First-principles data

low-density a-InGaZnO4 (ρ = 5.24 g/cm³), In atom (bonded to 5 O; 2.44 Å from the defect) at an O vacancy holding one H (charge +1; as H on metal; the missing O was bonded to 2 In and 1 Ga; nearest metals Ga at 1.8 Å, In at 2.3 Å, In at 2.4 Å, Ga at 3.3 Å and In at 3.4 Å) | DFT-r2SCAN (remark: not checked against measurements; a learned potential made the glass; without the cell's charged background, about 0.2 eV higher per unit of positive charge; with the core hole its sign may differ) | initial-state indium 1s core-electron binding energy minus its mean value in the film without defects 0.50 eV | In 1s binding energy shift without final-state effects, relative to the same atom in the absence of the defect 0.59 eV